Simulation summary

compound  symmetry  case  theory  remark  result
Zr$_3$AlC$_2$ MAX phase  -  Au$_{Zr}$ center (6-fold site), 1 in every 24 substituted  PET-OMAD-S (machine-learned potential)  -  substitution energy 6.1 eV
W-Pd-Ag compound WPd$_2$Ag  P4/mmm  V$_{Pd}^{0}$ center, 32-atom supercell  r2SCAN  -  D(E) averaged from about 0.4 eV below to about 0.4 eV above E$_F$ 0.532 states/eV per atom
WTiSi$_2$C$_4$(11$\bar{2}$0)  P3m1  thickness t = 7.9 Å  PET-MAD-S 1.6 (machine-learned potential)  -  E$_{surf}$ 2.2 J/m²
Cu2HgGeTe4  Fmm2  -  PBEsol  -  volume per atom 28 Å³/atom
Mg$_4$Zr$_4$Pd$_3$AuIn$_4$  P$\bar{4}$3m  -  r2SCAN  -  reflectance at 589 nm 44.12 %; real refractive index (589 nm) 2.571; imaginary part of the refractive index at 589 nm 2.377; real refractive index (193 nm) 1.427; imaginary part of the refractive index at 193 nm 2.335
ZrBrCl  -  Se$_{Cl}$ center in a sheet, doped with 25% selenium  r2SCAN  doubtful  calculated largest energy gap near the Fermi level 0.389 eV
cobalt ruthenium nickel silicide (Co$_3$RuNi$_4$Si$_4$)  Pm  -  MACE-MPA-0 (machine-learned potential)  -  compression modulus 197 GPa
Sc2Te3  Immm  (010) surface, 11.5 Å film  HISS  -  conduction band minimum below the vacuum level 4.2 eV
Pd$_6$BBi$_2$(111)  Fm$\bar{3}$m  thickness t = 4.8 Å  vdW-DF2  -  electron work function 4.9 eV
Ti$_4$ZnGeC$_2$(11$\bar{2}$0)  P$\bar{6}$m2  thickness t = 7.6 Å  GAM  -  electron work function 3.3 eV
gallium tin antimonide (GaSn$_2$Sb)  I$\bar{4}$2d  -  MACE-MPA-0 (machine-learned potential)  -  E$_f$ 0.0 eV per atom
ordered Sr$_{0.5}$Ca$_{0.5}$Pt$_3$Ga$_2$  P6/mmm  -  LDA+SOC  doubtful  D(E) averaged from about 0.4 eV below to about 0.4 eV above E$_F$ 0.265 states/eV per atom
ordered In$_{0.6}$Ga$_{0.4}$P$_{0.6}$Sb$_{0.4}$(010)  Cm  thickness t = 8.4 Å  r2SCAN  -  conduction band minimum below the vacuum level 3.9 eV
MgIn4Ga4  I4/mmm  neutral In-on-Ga antisite, 27-atom cell  PBEsol  -  D(E) averaged from about 0.4 eV below to about 0.4 eV above E$_F$ 0.406 states/eV per atom
Fe-Sn compound Fe$_8$Sn  I4/mmm  -  PBEsol  -  D(E) averaged from about 0.2 eV below to about 0.2 eV above E$_F$ 1.181 states/eV per atom; near-E$_F$ spin polarization 17.19 %; maximum local spin moment 1.528 Bohr magnetons
magnesium cadmium mercury sulfide (Mg$_3$Cd$_2$HgS$_6$)  Cm  V$_{S}^{0}$ center (site 2 of 6), 36-site supercell, all Δμ = 0 relative to the elemental phases  LDA  doubtful: it includes the strain energy of another functional's geometry  defect formation energy 2.6 eV
silver bismuth selenide (Ag$_3$BiSe$_4$)  I$\bar{4}$2m  Mg$_{Ag}$ center (site 1 of 2), 1 in every 12 substituted  HSE06  -  D(E) averaged from about 0.4 eV below to about 0.4 eV above E$_F$ 0.222 states/eV per atom
CaAs2  P21/m  -  SCAN  doubtful: it includes the strain energy of another functional's geometry  E$_f$ -0.8 eV per atom
ordered Pb$_3$CdSe$_{0.5}$Te$_{3.5}$  Pm  -  HSE06  -  calculated largest energy gap near the Fermi level 0.812 eV; calculated energy gap between occupied and unoccupied states 0.812 eV
radium tungsten fluoride (RaWF$_6$)  R$\bar{3}$m  -  PET-MAD-S 1.6 (machine-learned potential)  -  E$_f$ -3.1 eV per atom
Ti$_2$VIr$_2$CoAl$_2$  P$\bar{4}$m2  Ge$_{Al}$ center, 1 in every 8 substituted  r2SCAN  -  D(E) averaged from about 0.4 eV below to about 0.4 eV above E$_F$ 0.227 states/eV per atom; near-E$_F$ spin polarization 34.33 %; M$_{tot}$ per cell 16.98 Bohr magnetons; maximum local spin moment 2.270 Bohr magnetons
TiTa2Si2  P4/mbm  (100) surface, 13.2 Å film  HSE06  -  electron work function 4.3 eV
barium hafnium tungsten nitride (BaHfWN$_4$)  P2$_1$/m  -  PBEsol  -  calculated lowest direct bandgap 1.861 eV
Zr2SSe3  -  As substituting for Se (site 3 of 3) in a sheet, 1 in 18  SOGGA  -  electron work function 5.9 eV